First-principles data

compound & space group & functional & volumetric mass density [g cm⁻³] & formation energy ΔEcp relative to the most competing phases [meV/atom] & atomization energy per atom [eV per atom] & DOS at EF [per eV per atom] \\
\hline
Sn4C & I41/a, #88 & DFT-r2SCAN & 6.13 & 454 & 3.68 & 0.00 \\